Calculated properties

amorphous SiO2 with 4.1 OH per nm², tricarbonyl(trimethylenemethane)ruthenium adsorbed on a full inhibitor layer of octylphosphonic acid (bound by OctPO3H2 + OH* → PC8H18O3* + H2O; 4.1 per nm²), less one molecule per cell,, 1.45 nm² cell by ωB97M-V//r2SCAN+rVV10 (remark: not checked against measurements; one patch of a glass that a learned potential made; the reference layer relaxed to a lower form; the slab has a lower form) => ΔE_ads for the molecularly adsorbed state (negative = stable) -0.62 eV
pristine Ru(0001), H2O adsorbed on a full inhibitor layer of 1-hexyne (bound by BuCCH → C6H9* + ½ H2; 6.3 per nm²), slab cell with a surface area of 1.57 nm² by RPBE//r2SCAN+rVV10 (remark: r2SCAN+rVV10 missed its lab check on layers' densities and losses) => ΔE_ads for the molecularly adsorbed state (negative = stable) 0.11 eV
non-crystalline HfO2 with 6.7 surface OH groups per square nanometer, tricarbonyl(cycloheptatriene)molybdenum adsorbed, slab cell with a surface area of 1.19 nm² by HSE06-D3(BJ)//r2SCAN+rVV10 (remark: not checked against measurements; one patch of a glass that a learned potential made) => ΔE_ads for the molecularly adsorbed state (negative = stable) -1.40 eV
pristine Cu(111), H2 adsorbed on a full inhibitor layer of butanoic acid (bound by nPrCOOH → C4H7O2* + ½ H2; 6.1 per nm²), slab cell with a surface area of 1.48 nm² by r2SCAN+rVV10 (remark: this method missed its lab check on layers' densities and losses) => ΔE_ads for the molecularly adsorbed state (negative = stable) -0.11 eV
Si(100)-(2×1), with one H on each dimer atom, bis(acetylacetonato)dicarbonylruthenium adsorbed, 2.36 nm² cell by rev-vdW-DF2//r2SCAN+rVV10 (remark: not checked against measurements) => ΔE_ads for the molecularly adsorbed state (negative = stable) -0.54 eV
pristine W(110), H2 adsorbed on a full inhibitor layer of N,N-dimethylaniline (bound by PhNMe2 → C8H10N* + ½ H2; 2.0 per nm²), slab cell with a surface area of 1.48 nm² by r2SCAN+rVV10 (remark: this method missed its lab check on layers' densities and losses) => ΔE_ads for the molecularly adsorbed state (negative = stable) -0.07 eV
clean TiN(100), bis(ethylcyclopentadienyl)ruthenium adsorbed on a full inhibitor layer of 2,2,6,6-tetramethyl-3,5-heptanedione (enol) (bound by Hthd → C11H19O2* + ½ H2; 1.7 per nm²), less one molecule per cell,, slab cell with a surface area of 1.78 nm² by rev-vdW-DF2//r2SCAN+rVV10 (remark: not checked against measurements) => ΔE_ads for the molecularly adsorbed state (negative = stable) -1.17 eV
model native oxide of Mo: a-MoO3, 4.1 OH nm⁻², bis(ethylcyclopentadienyl)ruthenium adsorbed on a full inhibitor layer of butylphosphonic acid (bound by BuPO3H2 + OH* → PC4H10O3* + H2O; 3.4 per nm²), slab cell with a surface area of 1.46 nm² by r2SCAN+rVV10 (remark: not checked against measurements; one patch of a glass that a learned potential made) => ΔE_ads for the molecularly adsorbed state (negative = stable) -0.77 eV
bare Mo(110), Si(NCO)4 adsorbed on a full inhibitor layer of butanethiol (bound by BuSH → C4H9S* + ½ H2; 5.9 per nm²), less one molecule per cell,, 1.54 nm² cell by r2SCAN+rVV10 (remark: not checked against measurements) => ΔE_ads for the molecularly adsorbed state (negative = stable) -0.49 eV
amorphous WO3, OH coverage 4.1 nm⁻² (native WOx model), bis(ethylcyclopentadienyl)ruthenium adsorbed on a full inhibitor layer of 3-hexyne (bound by hexyne + H* → C6H11*; 2.7 per nm²), less one molecule per cell,, slab cell with a surface area of 1.46 nm² by HSE06-D3(BJ)//r2SCAN+rVV10 (remark: not checked against measurements; one patch of a glass that a learned potential made) => ΔE_ads for the molecularly adsorbed state (negative = stable) -1.03 eV
β-Si3N4(0001) with 6.0 OH and 6.0 NH per nm², carrying the product of O-H* + Mo(NtBu)2(NMe2)2 → O-Mo(NtBu)2(NMe2)* + HNMe2, H2 adsorbed, 1.50 nm² cell by ωB97M-V//r2SCAN+rVV10 (remark: not checked against measurements; the precursor's own reaction is doubtful; the slab has a lower form) => ΔE_ads for the molecularly adsorbed state (negative = stable) -0.09 eV
non-crystalline Ta2O5 with 4.7 OH nm⁻², on which O-H* + MoOCl4 → O-MoOCl3* + HCl has taken place, H2 adsorbed, slab cell with a surface area of 1.27 nm² by optB88-vdW//r2SCAN+rVV10 (remark: not checked against measurements; one patch of a glass that a learned potential made; the precursor's own reaction is doubtful; the slab has a lower form) => ΔE_ads for the molecularly adsorbed state (negative = stable) -0.10 eV